Compound	Symmetry	Case	Functional	Remark	DOS near EF (about ±0.2 eV) [states/eV per atom]
tetragonal PtIn4	P4/nbm	-	LDA	doubtful	0.377
orthorhombic TaGeTe4	Cmc21	2D sheet, 2-layer-thick film	HSE06+D3(BJ)	-	0.349